- Pca2₁ ZrO2 with 9.38% Cd on cation sites, compensated by vacancies on 4.69% of O sites, stress-free, one quasi-random Zr29Cd3O61 cell, single domain, axis 1 the long one and 3 along the polarization as counted from fluorite: PBEsol (remark: not checked against measurements; the polar phase is strongly distorted) second-order elastic constant C44 57 GPa, second-order elastic constant C55 50 GPa, second-order elastic constant C66 65 GPa
- PbAl5Ba5 [P-6m2, No. 187], r2SCAN structure: r²SCAN + SOC + Boltzmann transport with a constant mean free path (remark: the same calculation in r2SCAN missed its lab check) n_H(295 K) from the magnitude of the mean Hall coefficient 1.07 ×10²² cm⁻³, Hall mobility μ_H at 295 K per nanometer of mean free path 1.25 cm²/(V s)
- a-SiO2 slab with 4.1 surface OH per nm², (2,4-dimethylpentadienyl)(ethylcyclopentadienyl)ruthenium adsorbed on a full inhibitor layer of trimethoxy(propyl)silane (bound by Si(nPr)(OMe)3 + H* → SiC5H13O2* + CH4O; 2.8 per nm²), 1.45 nm² cell: rev-vdW-DF2//r²SCAN+rVV10 (remark: not checked against measurements; one patch of a glass that a learned potential made; the slab has a lower form) molecular E_ads, negative for exothermic adsorption -0.60 eV
- Co/Si-terminated CoSi(100) with adsorbed SiH2: r²SCAN+rVV10//rev-vdW-DF2 (remark: the same calculation in rev-vdW-DF2 missed its lab check; the slab's lower magnetic state isn't used) formation energy w.r.t. SiH4(g) + H2(g) -1.18 eV
- gas-phase reaction [Sc(tBu)3]2 → 2 Sc(tBu)3: ωB97M-V//PBE0-D3(BJ) (remark: not checked against measurements; the functionals disagree widely; a species has a lower, rearranged form) dissociation enthalpy at 298 K 131.4 kJ/mol, ΔG_rxn at 298 K and 1 bar 56 kJ/mol, ΔG_rxn at 500 K and 1 bar 7 kJ/mol, ΔG_rxn at 700 K and 1 bar -41 kJ/mol
- WSi2 (tungsten silicide) [I4/mmm, No. 139], C11b structure, in tension along [110], other stresses relaxed: r2SCAN (remark: past the first instability in r2SCAN) lowest normal-mode frequency of a small supercell at tensile strain ε = 12.5% (centre-of-mass translations omitted, negative for an unstable mode) -2.53 THz, lowest normal-mode frequency of a small supercell at tensile strain ε = 15% (centre-of-mass translations omitted, negative for an unstable mode) -4.15 THz, lowest normal-mode frequency of a small supercell at tensile strain ε = 17.5% (centre-of-mass translations omitted, negative for an unstable mode) -5.14 THz
- zinc blende boron monophosphide [F-43m, No. 216], point defect Na(i), charge +1, no free-carrier scattering, 1e20 defects/cm³: r²SCAN + T-matrix and Boltzmann transport (remark: this method missed its lab check on dopants that give free carriers) phonon thermal conductivity at 200 K 401 W/m·K, phonon thermal conductivity at 400 K 181 W/m·K, phonon thermal conductivity at 600 K 125 W/m·K
- InAs (indium monoarsenide) [F-43m, No. 216], (111) ISF, under 2% compressive biaxial strain in the plane: PBEsol on r²SCAN geometries (remark: not checked against measurements) fault energy per unit area 25.5 mJ/m²